Simulation summary

We ran r²SCAN on r²SCAN+rVV10 geometries on reacted ZrCp(NMe2)3 (split into C9H17N2Zr (on O) and C2H6N (on Si)) on dried amorphous SiO2, with strained, exposed Si and 1.4 free OH per nm² (coverage 0.69 per nm²) (remark: one small patch, and a learned potential made the glass; the surface is metastable, as it has a lower form; other products may be lower) and found that its ΔVL on adsorption with respect to the adsorbate-free substrate is -0.69 eV.
We ran r²SCAN on r²SCAN+rVV10 geometries on intact adsorbed tBuOH on amorphous Al2O3 with 7.2 OH per nm² (coverage 0.90 per nm²) (remark: one small patch, and a learned potential made the glass; the surface is metastable, as it has a lower form) and found that its ΔVL on adsorption with respect to the adsorbate-free substrate is -0.87 eV.
We ran r²SCAN on r²SCAN+rVV10 geometries on intact adsorbed EtSH on fluorinated monoclinic HfO2(-111), with 18.3 F per nm² (coverage 0.76 per nm²) (remark: the surface is metastable, as it has a lower form; a bond of the surface opens) and found that its ΔVL on adsorption with respect to the adsorbate-free substrate is -0.62 eV.